At the DFT-HSE06 level, an iridium dopant on a titanium site (Ir$_{Ti}$) in tetragonal BaTiO$_{3}$ (P4mm) (remark: the perfect host is probably unstable at 0 K) shows a lowest stable charge state q of -1 e.
According to r2SCAN with HSE06 band edges, Fe on Ti's site in rutile TiO2 (P42/mnm) (remark: a further charge may be stable; this method missed its lab check) has a lowest stable charge state q of -2 e.
At the DD-RSH-CAM level, an iridium dopant on a germanium site (Ir$_{Ge}$) in ordered GeSe$_{0.75}$S$_{0.25}$ (P$\bar{1}$) (ordered alloy, host site 2i (neighbors: 1 × S, 2 × Se, ⟨d⟩ = 2.53 Å)) (remark: a charge may not be stable) shows a lowest stable charge state q of -3 e.
According to DFT-HSE06, a tin dopant on a selenium site (Sn$_{Se}$) in ordered Mg$_{0.125}$Zn$_{0.875}$Se (F$\bar{4}$3m) (ordered alloy, 16e, Zn×4 at 2.47 Å on average) (remark: a further charge may be stable; a charge may not be stable) has a lowest stable charge state q of -2 e.
At the DFT-HSE06 level, a ruthenium dopant on a scandium site (Ru$_{Sc}$) in cubic Sc$_{2}$O$_{3}$ (Wyckoff 8a site, 6-fold coordinated by O, mean neighbour distance 2.12 Å) (remark: a charge may not be stable) shows a lowest stable charge state q of -3 e.
At the r2SCAN with HSE06 band edges level, a palladium dopant on an yttrium site (Pd$_{Y}$) in YAl$_{3}$N$_{4}$ (Cm) (ordered alloy) (remark: a charge may not be stable) shows a lowest stable charge state q of -3 e.
At the r2SCAN with HSE06 band edges level, a ruthenium dopant on an aluminum site (Ru$_{Al}$) in ordered In$_{0.25}$Al$_{0.75}$P (P$\bar{4}$3m) (ordered alloy) (remark: a charge may not be stable) shows a lowest stable charge state q of -2 e.
At the DFT-HSE06 level, a silicon dopant on a selenium site (Si$_{Se}$) in ordered Mg$_{0.25}$Zn$_{0.75}$Se (P$\bar{4}$3m) (ordered alloy) (remark: a further charge may be stable; a charge may not be stable) shows a lowest stable charge state q of -2 e.
According to DFT-HSE06, Sb on Mg's site in Mg3CdTe4 (P-43m) (an ordered alloy) has a lowest stable charge state q of -1 e.
At the r2SCAN with HSE06 band edges level, interstitial Pt in FeSi-type RuSi (P213) (remark: a lower state may be missing; a charge may not be stable; this method missed its lab check) shows a lowest stable charge state q of -2 e.
At the r2SCAN+rVV10 with HSE06 band edges level, an interstitial nickel atom (Ni$_{i}$) in ordered AlSb$_{0.75}$As$_{0.25}$ (P$\bar{4}$3m) (ordered alloy) (remark: a lower state may be missing) shows a lowest stable charge state q of 0.00 e.